{"formula": "LaIrP (110)", "sg": "I4₁md, no. 109", "case": "7.3 Å film", "xc": "PET-OMat-S (machine-learned potential)", "surface energy [J/m2]": 1.01}
{"formula": "HfPdSi (001)", "sg": "Pnma, no. 62", "case": "11.4 Å film", "xc": "PET-MAD-S 1.6 (machine-learned potential)", "surface energy [J/m2]": 2.54}
{"formula": "cassiterite (SnO₂)", "case": "(001) face, 4.9 Å film", "xc": "PBE", "surface energy [J/m2]": 1.91}
{"formula": "chalcopyrite MgSnAs₂ (110)", "case": "6.5 Å film", "xc": "PBE", "surface energy [J/m2]": 0.56}
{"formula": "W2C", "sg": "Pbcn", "case": "(001) surface, 10.4 Å film", "xc": "SevenNet-0 (machine-learned potential)", "surface energy [J/m2]": 3.93}
{"formula": "MgZn₃O₄ (010)", "sg": "Amm2, no. 38", "case": "4.0 Å film", "xc": "WC", "remark": "doubtful: it includes the strain energy of another functional's geometry", "surface energy [J/m2]": 2.97}
{"formula": "FeB-type TiSi", "sg": "Pnma", "case": "(100) surface, 9.8 Å film", "xc": "LDA", "remark": "doubtful: it includes the strain energy of another functional's geometry", "surface energy [J/m2]": 2.63}
{"formula": "Cd2SSe", "sg": "P63mc", "case": "(10-10) surface, 7.3 Å film", "xc": "r2SCAN", "surface energy [J/m2]": 0.42}